Computed values

crystal	space group	system	functional	electronic density of states near the Fermi level (within about 0.2 eV) [states/eV per atom]
FeNiB2	P2_1/m, monoclinic	-	DFT-LDA	0.462
NbCoP	Pnma, orthorhombic	(1 0 0) facet, 6.1 Å thick film	HSE	0.310